DFT results

With r²SCAN, we obtain for the Sc3GaN4 (010) surface [C2/m] (4.7 Å thick film) an E_vac − E_VBM of 3.70 eV.
With r²SCAN, we obtain for Cr4CoGaS8 [F-43m] a cell length a of 9.936 angstrom.
With BEEF-vdW, we obtain for YFe6Si6 [P6/mmm] a mean density of states in a window of roughly ±0.4 eV centred on E_F of 0.851 states/eV per atom, a spin polarization ratio near the Fermi energy of -37.88 % and a highest spin magnetic moment among all atomic sites of 1.402 μB.
Calculations on Bi substituting for Ca (site 1 of 3) in SrCa5O6 [C2/m] (1 in 15) with r²SCAN yield a substitution energy of 6.29 eV.
With PET-OMat-S (machine-learned potential), we obtain for a neutral vacant Nb site (next to 12 Co and 4 Nb) in TiNb3Co8 [P3m1] (36-atom simulation cell, with respect to the elemental phases) an energy of formation of 2.17 eV.
Calculations on the Te (001) surface [Pm-3m] (16.2 Å thick film) with HSE06 (remark: doubtful) yield a work function Φ of 4.80 eV. As measured, Te (A8, P3121) has a work function of 4.73 eV (thermionic).
Calculations on TiMo2VS8 [P3m1] with LDA yield a mean density of states in a window of roughly ±0.4 eV centred on E_F of 0.293 states/eV per atom, a spin polarization ratio near the Fermi energy of -7.85 % and a highest spin magnetic moment among all atomic sites of 0.621 μB.
Calculations on the TiTa2Si2 (100) surface [P4/mbm] (13.2 Å thick film) with optB88-vdW yield a work function Φ of 4.49 eV.
Calculations on Cs2AuH5 [I4mm] with r²SCAN yield a cell length a of 6.275 angstrom and a lattice parameter c of 9.398 angstrom.
Calculations on the Mg2GeO4 (001) surface [Fddd] (10.8 Å thick film) with HSE06 yield a surface energy per unit area of 1.10 J m-2.
Calculations on C substituting for B in Mg2B [P-3m1] (1 in 18) with rev-vdW-DF2 yield a mean density of states in a window of roughly ±0.4 eV centred on E_F of 0.272 states/eV per atom.
With SCAN, we obtain for Cs2PdH4 [P42/mnm] (remark: doubtful) a m_h* (harmonic average over directions) of 8.402 m_e.
With HSE06, we obtain for Mo substituting for Ga in chalcopyrite AgGaS2 [I-42d] (1 in 10) a substitution energy of 2.14 eV.
With r²SCAN, we obtain for RbCdInI6 [P312] a bulk modulus of 11 GPa.
Calculations on CoNiCuAl2 [P3m1] with r²SCAN-L yield a mean density of states in a window of roughly ±0.2 eV centred on E_F of 0.564 states/eV per atom.
With LDA, we obtain for the (010) surface of IrRh [Pmmn] (11.4 Å film) a mean density of states in a window of roughly ±0.2 eV centred on E_F of 1.136 states/eV per atom.
With HSE06, we obtain for a thin (100)-oriented layer of Ta2WMo6 (~12 Å thick, indexed on the ordered crystal's axes, outermost Mo replaced by Ti) a computed energy gap of 0.00 eV.
With PBEsol, we obtain for Ge incorporated on the Ga sublattice in ScPtGa [P31m] (1 out of 9) a substitution energy of -0.10 eV.
With HSE06, we obtain for the (10-10) surface of Ca3Pd2In3Ge [P-62m] (13.1 Å film) a work function Φ of 3.07 eV.
With PBEsol, we obtain for neutral Si on the Ni site in orthorhombic TiNiSi [Pnma] (24-atom supercell) a mean density of states in a window of roughly ±0.4 eV centred on E_F of 0.576 states/eV per atom.
Calculations on Ag2Al2STe3 [C2] with HSE06 yield a bulk modulus of 48 GPa.
Calculations on Sr incorporated on the Y sublattice (15-fold site) in Y5Sn3 [P63/mcm] (1 out of 20) with HSE06 (remark: doubtful: it includes the strain energy of another functional's geometry) yield a substitution energy of 0.77 eV.
Calculations on a (001) film of SrMgZn (about 8 Å thick (on the ordered crystal's own axes)) with r²SCAN yield a mean density of states in a window of roughly ±0.2 eV centred on E_F of 0.803 states/eV per atom.
Calculations on a neutral vacant P site (next to 2 B) in AlB2P2As [Cmc21] (72-atom simulation cell, with respect to the elemental phases) with r²SCAN+D3(BJ) (remark: doubtful: it includes the strain energy of another functional's geometry) yield an energy of formation of 2.98 eV.
Calculations on HfTa5C6 [P-3m1] with HSE12s yield a mean density of states in a window of roughly ±0.4 eV centred on E_F of 0.250 states/eV per atom.
With PBEsol, we obtain for the Ti3TaNb (110) surface [C2/m] (9.6 Å thick film) a work function Φ of 3.69 eV.
With r²SCAN, we obtain for the Fe2Nb2O7 (110) surface [C2/m] (10.0 Å thick film) an electron affinity (EA) of 4.20 eV.
Calculations on Pd incorporated on the Rh sublattice in Rh2CuSi [Fm-3m] (1 out of 16) with HSE06 yield a substitution energy of 0.17 eV.
With r²SCAN+D3(BJ), we obtain for LaYMg4Cd2 [P4/mmm] a V/N of 23.4 Å^3/atom.
Calculations on the (001) surface of Pb2SeTe [I41/amd] (9.4 Å film) with TASK yield an electron affinity (EA) of 3.17 eV.
With PET-OMat-S (machine-learned potential), we obtain for Hg incorporated on the In sublattice (12-fold site) in LaMnIn5 [P4/mmm] (1 out of 20) a substitution energy of 0.12 eV.
Calculations on a neutral Ga-on-Tl antisite in Li2TlGaSe4 [I-4] (64-atom cell) with r²SCAN+D4 yield a computed largest gap near E_F of 1.747 eV and a computed energy gap between occupied and unoccupied states of 1.747 eV.